According to r2SCAN+D3(BJ), Sn₄S₅Se₃ (Pm, #6) (ordered Pm structure with 50% unlike-atom pairs) (remark: doubtful) has an electron effective mass of 0.36 m₀.
According to GGA-PBEsol, BaHfSn₂O₇ (Imma, #74) has an electron effective mass of 0.31 m₀.
At the PBE+D3 level, SnSiO4 (Pmn21) (+1% biaxial strain in the (001) plane, other dimensions held) shows an electron effective mass of 0.26 m₀.
According to rSCAN, GaAl₃O₆ (Pm, #6) has an electron effective mass of 0.35 m₀.